Calculated properties

BaGeB₂O₆ (R3̄), compare: mixture by PBEsol against the same mixture → formation energy with respect to competing phases (PBEsol) 41 meV per atom
Ni5Be3Si4 (R-3m) by r2SCAN → volume per atom 10.9 Å3/atom
Se₂Br₂ (P2₁/c) by r2SCAN → mean Se 3d5/2 core-level shift due to screening 0.85 eV
Au₅Sr (P6/mmm) by r2SCAN → calculated density 13.87 g cm⁻³, electronic DOS g(EF) 0.33 per eV per atom
sillimanite (Al₂SiO₅) by HSE06 → magnetic moment per atom 0.00 μ_B/atom
CaAc2HfS6 (P21/c), gap: HSE06, wavelength: 589, thickness: 500 by r²SCAN with spin-orbit coupling, by independent particles and with the shift to HSE06's gap, where absorption reaches 1 per μm → photon energy at α = 1 × 10⁴ cm⁻¹ including spin-orbit coupling (SOC) 3.25 eV
Pt₃Ni₂Pr (P6/mmm) by r2SCAN → calculated density 14.04 g cm⁻³, ΔE vs. competing phases -19 meV per atom, electronic DOS g(EF) 0.86 per eV per atom
LiNi3Sn2 (P6/mmm) by PBEsol → ρel-ph (T = 300 K, lowest-resistivity direction) 5.45 μΩ-cm, resistivity anisotropy ρ_max/ρ_min 5.24, resistivity due to phonon scattering at 77 K, calculated with Ziman's formula 1.94 μΩ-cm, relative temperature coefficient of the electron-phonon resistivity, d(ln ρ)/dT, at 300 K 0.36 % per K, electron momentum relaxation time at 300 K (Drude model) 22.6 fs, DFT-PBEsol intraband plasma frequency 4.28 eV
ScOCl (Pmmn) by r2SCAN → electronic dielectric permittivity εel (r2SCAN meta-GGA) 3.47
pyrite-type IrSe₂ by r2SCAN → magnetic moment per atom 0.00 μ_B/atom
Ge2ICl7 (Cm) by PBEsol, on the structure from rev-vdW-DF2, of the electrons alone → refractive index calculated with the PBEsol functional 1.709, PBEsol-calculated refractive-index anisotropy Δn 0.052
WAgO₃ (Pm3̄m) by r2SCAN → magnetic moment per atom 0.00 μ_B/atom